Within DFT-PBEsol, ordered Na0.5Li0.5AuBr2 in P2/m is found to have a ΔH_mix relative to LiAuBr2 (R-3m) and NaAuBr2 (R-3m) of 7.592 meV atom⁻¹.